At the LAK on r2SCAN geometries level, an O atom (bonded to 2 In and 1 Ga; 3.13 Å from the defect) at an O vacancy holding one H (charge -1; as H on metal; the missing O was bonded to 2 In and 2 Zn; nearest metals Zn at 2.1 Å, In at 2.2 Å, In at 2.3 Å, Zn at 2.3 Å and Ga at 3.4 Å) in InGaZnO4 (amorphous, low density, 5.24 g/cm³) (remark: such values missed their lab check; a learned potential made the glass; it may ionize in a larger cell; metals trap two of the electrons, and in HSE06 such forms are almost never as stable as charge +1) shows a C_Q(¹⁷O) of 4.44 MHz.